{"compound": "freestanding (100)-oriented ZrO₂ thin film 4 cation layers thick, cut from the ferroelectric orthorhombic Pca2_1 phase", "system": "c as the polar axis, uptake of 2 H₂O per surface in a 26 Å² cell", "method": "r2SCAN+rVV10", "remark": "not checked against measurements", "energy relative to the bulk monoclinic (P21/c) phase and free H2O at 0 K [meV per cation]": -2.0, "energy of the crystal that it was cut from relative to the bulk monoclinic (P21/c) phase [meV per cation]": 34.8}